Co3NiSi8 [R-3m] (+3% biaxial strain in the (0001) plane) was studied in DFT-PBE, where its calculated band gap equals 0.00 eV.
HfCo3Al2 [P6/mmm] was studied in revPBE, where its calculated band gap equals 0.00 eV.
Within DFT-PBE, monoclinic RuMoWTiO8 [Pm] (on the lattice of HfMoWTiO8) is found to have a calculated band gap of 0.00 eV.
Within HSE06@PBE, trigonal Ga2AlAs3 [P3m1] is found to have a calculated band gap of 1.56 eV.
cubic Li2S [Fm-3m] (on the lattice of Li2Se) was studied in GW (G0W0@PBE), where its calculated band gap equals 5.13 eV.
orthorhombic HfSnO4 [Pmn21] (at 20 GPa) was studied in HSEsol, where its calculated band gap equals 5.11 eV.
Within HSE03, wurtzite AlN [P63mc] is found to have a calculated band gap of 5.29 eV. Measurements on it find a band gap of 6.0 eV (wurtzite, 300 K).
Within HSE06@PBE, anatase-type ZrO2 [I41/amd] (+1.5% biaxial strain in the (001) plane) is found to have a calculated band gap of 5.72 eV. In the lab, ZrO2 (phase not stated) shows a band gap of 5.8 eV (gate oxide).